compound	space group	system	method	remark	surface formation energy [J/m2]
Na$_{2}$BeSiSe$_{4}$	I$\bar{4}$	(101) facet	r2SCAN meta-GGA	perhaps lowered by a distortion	0.34